r2SCAN ΔSCF on r2SCAN+rVV10 geometries predicts that a surface Zn atom (bonded to 4 O, and to Cl of the adsorbate; 1.2 Å below the adsorbate-free surface's top heavy atom) beside reacted BCl3 (split into BCl (on O) and 2 × Cl (on Zn)) on hydroxylated wz-ZnO(0001) (5.6 μ-OH nm⁻²) (surface coverage 0.92 nm⁻²) (remark: its lab check passed, but had no case like this; the slab has an unscreened polarization field; other products may be lower) has a relaxation contribution to the Zn 2p3/2 chemical shift with respect to the substrate peak of 0.27 eV.